We ran r2SCAN+rVV10 on Sb-121 Mossbauer data on Rb3SbSe3 (P213, No. 198) and found that its Sb IS vs. InSb is -2.64 mm/s, its eQV_zz(Sb) is 10.36 mm/s, its main component Vzz of the EFG tensor at Sb is -23.6 ×10²¹ V/m² and its asymmetry parameter η of the Sb EFG tensor is 0.00.

When C3H8N2O (P21/c, No. 14) is calculated with r2SCAN+rVV10 shifted to the HSE06 gap, the RI (long-wavelength limit) is 1.57, the clamped-ion dielectric permittivity ε(∞) is 2.47, the refractive index n (λ = 589 nm) is 1.59, the double refraction at long wavelengths is 0.084, the birefringence (λ = 589 nm) is 0.087 and the Abbe number (νd) is 56.

When ZnMnO2 (Pna21, No. 33) is calculated with r2SCAN+U shifted to the HSE06 gap, the theoretical onset energy in excess of the band gap Eg is 0.08 eV, the direct absorption onset at α = 10 μm⁻¹ is 4.60 eV, the coefficient of direct absorption for 589 nm light is 0.00 per μm and the ideal solar conversion efficiency of a 0.5 micron thick PV cell without phonon-assisted absorption is 16.1 %.

When GaHf4S8 (R-3m, No. 166) is calculated with r2SCAN, the mean Bader atomic volume of gallium is 21.9 Å³, the mean Bader atomic volume of hafnium is 12.3 Å³ and the mean Bader atomic volume of sulfur is 29.6 Å³.

We ran r2SCAN on OsBe4Si (F-43m) and found that its reflectance at 450 nm is 45 %, its reflectance at 550 nm is 42 %, its reflectance at 633 nm is 47 % and its reflectance at 650 nm is 47 %.

We ran r2SCAN on YSc2Ru3 (P4/mmm, No. 123) and found that its optical dielectric constant (real part, 633 nm) is 3.4 and its imaginary part of the dielectric function at 633 nm is 9.8.

When Na5InI6 (C2/m, No. 12) is calculated with r2SCAN+rVV10, the theoretical bandgap is 3.3 eV.

We ran r2SCAN shifted to the HSE06 gap+SOC on Bi2CuAlS5 (Cmc21, No. 36) and found that its theoretical onset energy in excess of the band gap Eg is 0.18 eV, its direct absorption onset at α = 10 μm⁻¹ is 2.19 eV, its coefficient of direct absorption for 589 nm light is 6.9 per μm and its ideal solar conversion efficiency of a 0.5 micron thick PV cell without phonon-assisted absorption is 26.7 %.

When BiUSe4 (C2/m) is calculated with r2SCAN+rVV10 shifted to the HSE06 gap, the RI (long-wavelength limit) is 3.04, the clamped-ion dielectric permittivity ε(∞) is 9.24, the refractive index n (λ = 589 nm) is 3.66, the double refraction at long wavelengths is 0.551, the birefringence (λ = 589 nm) is 0.822 and the direct absorption onset at α = 1 μm⁻¹ is 1.82 eV.

We ran r2SCAN+U on YFeCrO5 (P21/c, No. 14) and found that its elastic constant C11 is 361 GPa, its elastic constant C12 is 124 GPa, its elastic constant C13 is 124 GPa, its elastic constant C22 is 211 GPa, its elastic constant C23 is 128 GPa and its elastic constant C33 is 342 GPa.

We ran r2SCAN shifted to the HSE06 gap on Ba3ZrTi2O9 (P-3m1, No. 164) and found that its direct absorption onset at α = 1 μm⁻¹ is 3.78 eV, its theoretical onset energy in excess of the band gap Eg is 0.18 eV, its direct absorption onset at α = 10 μm⁻¹ is 4.18 eV, its coefficient of direct absorption for 589 nm light is 0.00 per μm and its ideal solar conversion efficiency of a 0.5 micron thick PV cell without phonon-assisted absorption is 0.3 %.

When Li3SrOsN3 (R-3, No. 148) is calculated with r2SCAN, the electron DOS mass mde is 2.5 m_e, the NC (300 K) is 9.7e+19 per cm³, the separation between the lowest conduction band and the next one of the same spin is 0.01 eV, the hole effective mass mp* is 2.8 m_e, the DOS effective mass m*_DOS (holes) is 3.8 m_e and the valence-band effective DOS at room temperature is 1.9e+20 per cm³.